{"compound": "NaHgSbSe4", "space_group": "I-4, #82", "method": "HSE12s", "bulk modulus [GPa]": 15}
{"compound": "Cd3Hg2SeTe4", "space_group": "R3m", "method": "Stillinger-Weber (force field)", "C44 [GPa]": 17.06, "Poisson's ratio (Hill)": 0.314, "v_L (polycrystal) [km s⁻¹]": 3.209, "polycrystalline transverse sound velocity [km s⁻¹]": 1.673, "Debye temperature from elastic wave velocities [K]": 174.5}
{"compound": "Sr2CuS3", "space_group": "Immm", "method": "HSE06", "remark": "without LO-TO splitting", "highest Γ-point phonon frequency [cm⁻¹]": 322}
{"compound": "Au3Sn6BiSb2", "space_group": "C2/m, #12", "system": "under uniaxial strain of +1.5% in the [001] direction, other dimensions fixed", "method": "r²SCAN", "average nearest-neighbor distance ⟨d_NN⟩ [Å]": 2.897, "distance from tin to the closest atom in its first coordination shell [Å]": 2.830, "largest Sn–ligand distance in the first coordination shell [Å]": 3.167}
{"compound": "Al4TiGeO10", "space_group": "Amm2, #38", "system": "at the lattice parameters of Al4HfTiO10", "method": "HSE06", "lowest q = 0 optical phonon frequency ν_opt (minus sign if imaginary) [cm⁻¹]": 74.62}
{"compound": "Sc2CoNi5B4", "space_group": "Cmmm", "method": "r2SCAN+rVV10", "mean atomic volume [Å³ per atom]": 10}
{"compound": "NaCaCdInBr6", "space_group": "R3, #146", "method": "r²SCAN", "E_form [eV per atom]": -1.6}
{"compound": "Mg6ZnO7", "space_group": "R-3m, #166", "method": "r²SCAN", "mean atomic volume [Å³ per atom]": 9}
{"compound": "Ti3W3Al2C4", "space_group": "P3m1, #156", "method": "r²SCAN", "mean atomic volume [Å³ per atom]": 12}
{"compound": "Cu3InC", "space_group": "Pm-3m", "system": "on the lattice of Ni3InC", "method": "HSE06", "lowest q = 0 optical phonon frequency ν_opt (minus sign if imaginary) [cm⁻¹]": 104.5}
{"compound": "Ag2CuSnS4", "space_group": "I-4, #82", "method": "r2SCAN+SOC", "density of states within about 0.2 eV of the Fermi energy [states/eV per atom]": 0.659}
{"compound": "Be4Te3Se", "space_group": "Amm2, #38", "system": "+2% equibiaxial strain in (010)", "method": "HISS", "lowest q = 0 optical phonon frequency ν_opt (minus sign if imaginary) [cm⁻¹]": 33.60}
{"compound": "TiNbSi2", "space_group": "Pmc2_1, #26", "method": "PBEsol", "bulk modulus [GPa]": 178}
{"compound": "ScGa3Se4Te2", "space_group": "C2", "method": "HSE06", "remark": "doubtful: it includes the strain energy of another functional's geometry", "formation energy referenced to the Immm phases of Sc2Se2Te and Ga2Se2Te [meV atom⁻¹]": 56.08}
{"compound": "In2PSb", "space_group": "C2/m, #12", "method": "GAM", "density of states within about 0.4 eV of the Fermi energy [states/eV per atom]": 0.460}
{"compound": "Ta2AsP", "space_group": "Pmc21", "method": "HSE06", "mean atomic volume [Å³ per atom]": 17}
{"compound": "GaAlS2Se", "space_group": "Cm, #8", "system": "+0.5% equibiaxial strain in (100)", "method": "LDA", "mean atomic volume [Å³ per atom]": 22}
{"compound": "Ti3TaAl2N2", "space_group": "P3m1, #156", "method": "HSE06", "remark": "doubtful: it includes the strain energy of another functional's geometry", "E_form [eV per atom]": -1.2}
{"compound": "Ni2In2Sb", "space_group": "P-3m1, #164", "system": "at the lattice parameters of Au2In2Sb", "method": "LDA", "computed band gap E_g [eV]": 0.0}
{"compound": "MgSe", "space_group": "P21/m", "system": "at 1.5 GPa", "method": "HISS+SOC", "mean atomic volume [Å³ per atom]": 23}
{"compound": "InAl2GaSb4", "space_group": "I-4", "method": "PBEsol+D3", "effective mass of electrons [m₀]": 0.04}
{"compound": "In3P2As", "space_group": "Imm2, #44", "method": "PBEsol", "remark": "without LO-TO splitting", "highest Γ-point phonon frequency [cm⁻¹]": 323}
{"compound": "CsSnFBr2", "space_group": "P21/m", "method": "r²SCAN", "effective mass of electrons [m₀]": 0.55}
{"compound": "Tl2CdGeS4", "space_group": "I-42m, #121", "method": "LDA", "harmonic average of the effective mass of holes over crystal directions [m₀]": 0.559, "G_Hill [GPa]": 13.67, "E_Hill [GPa]": 36.75, "C11 [GPa]": 59.81, "C12 [GPa]": 23.80}
{"compound": "Sr6Ag3AlSn2", "space_group": "C2", "method": "r2SCAN+D3(BJ)-ATM", "mean atomic volume [Å³ per atom]": 33}
{"compound": "SrAg5", "space_group": "P6/mmm, #191", "system": "at the lattice parameters of SrMg5", "method": "HSE06", "lowest q = 0 optical phonon frequency ν_opt (minus sign if imaginary) [cm⁻¹]": 31.30}
{"compound": "Sc3InO6", "space_group": "R-3, #148", "method": "r²SCAN", "remark": "without LO-TO splitting", "highest Γ-point phonon frequency [cm⁻¹]": 674}
{"compound": "SnSi7", "space_group": "Pmm2, #25", "system": "at the lattice parameters of GeSi7", "method": "MS2", "computed minimum direct band gap [eV]": 0.622}
{"compound": "Cu3Au-type VIr3", "system": "under an applied pressure of 9 GPa", "method": "PBEsol", "density of states within about 0.2 eV of the Fermi energy [states/eV per atom]": 0.538, "mean magnitude of the group velocity on the Fermi surface [10⁵ m/s]": 4.848}
{"compound": "BaSrPd2P2", "space_group": "P-3m1", "method": "r²SCAN", "mean atomic volume [Å³ per atom]": 23}
{"compound": "FePtNi10", "space_group": "C2/m, #12", "method": "optB86b-vdW", "remark": "doubtful: it includes the strain energy of another functional's geometry", "E_form [eV per atom]": 0.0}
{"compound": "Ni2Au", "space_group": "I4/mmm, #139", "method": "PBEsol", "density of states within about 0.2 eV of the Fermi energy [states/eV per atom]": 1.488, "mean magnitude of the group velocity on the Fermi surface [10⁵ m/s]": 2.284, "degree of spin polarisation around E_F [%]": -75.22, "G_Hill [GPa]": 58.83, "E_Hill [GPa]": 160.8, "C11 [GPa]": 272.3}